Computed values

formula	symmetry	case	theory	remark	result
In5NP2Sb2(11-20)	R3m, #160	6.3 Å thick layer	HSE	doubtful: the cells may differ in a second way, such as a distortion that only some of them made, so their differences needn't come from the stated change	electron affinity χ 4.19 eV
Zr4RhGa	I422	neutral Rh vacancy, 24-atom cell, from the pure elements	r²SCAN	-	defect formation energy 2.62 eV